{"formula": "orthorhombic NbWTa", "sg": "Amm2", "case": "lattice parameters set to TaWMo values", "xc": "DFT-LDA", "average DOS within approximately ±0.2 eV of the Fermi level [states/eV per atom]": 0.912}
{"formula": "tetragonal TaHfPb2O6", "sg": "P4/mmm", "xc": "DFT (PBE)", "average DOS within approximately ±0.2 eV of the Fermi level [states/eV per atom]": 0.326}
{"formula": "Bi2P2S3", "sg": "R-3m", "xc": "r2SCAN meta-GGA", "average DOS within approximately ±0.2 eV of the Fermi level [states/eV per atom]": 0.261}
{"formula": "C15 HfZn2", "sg": "Fd-3m", "xc": "WC", "average DOS within approximately ±0.2 eV of the Fermi level [states/eV per atom]": 1.122}
{"formula": "cubic Pb3CdTe4", "sg": "Pm-3m", "case": "(001)-plane biaxial strain: +0.8%", "xc": "r2SCAN meta-GGA", "remark": "doubtful: the k-mesh, or the interpolation on it, may be too coarse", "average DOS within approximately ±0.2 eV of the Fermi level [states/eV per atom]": 0.059}
{"formula": "CoNiGe2", "sg": "Pmc21", "xc": "r2SCAN meta-GGA", "average DOS within approximately ±0.2 eV of the Fermi level [states/eV per atom]": 0.280}
{"formula": "HfZrVSe6", "sg": "P3m1", "xc": "PBE+D3(BJ)", "average DOS within approximately ±0.2 eV of the Fermi level [states/eV per atom]": 0.321, "electron spin polarization in an energy window around EF [%]": 57.87, "maximum spin magnetic moment on a single atom [μB]": 1.279}
{"formula": "B20 MnSi", "sg": "P213", "case": "-2.4% biaxial strain in the (001) plane", "xc": "DFT (PBEsol)", "average DOS within approximately ±0.2 eV of the Fermi level [states/eV per atom]": 0.756, "electron spin polarization in an energy window around EF [%]": -23.53, "maximum spin magnetic moment on a single atom [μB]": 0.824, "avg. in-plane stress (+ = tension) [GPa]": -11.97, "observed": "unstrained MnSi (cubic B20, P213): ordered moment = 0.4 μB (for Mn, helimagnetic ordered state)"}